Computed values

With revPBE, we obtain for the zirconium niobium tungsten carbide Zr2Nb2WC5 in R-3m a calculated energy band gap of 0.00 eV.

Calculations on the gallium aluminum nitride GaAlN2 in P3m1 with DFT (PBEsol) yield a static dielectric constant of 9.5.

Calculations on PtNi3SiGe3 in Pm (-3.6% biaxial strain parallel to (001)) with DFT (PBEsol) yield a d_max from Pt to its first coordination shell of 2.868 Å and an ε⊥ (normal to the (001) plane) of 4.607 %.

Calculations on the scandium indium nitride Sc6InN7 in R-3m (-1.5% biaxial strain parallel to (0001)) with MACE-MPA-0 (machine-learned potential) yield a strain energy of 7.883 meV atom⁻¹ and an average of the two in-plane principal stresses (tension taken as positive) of -7.391 GPa.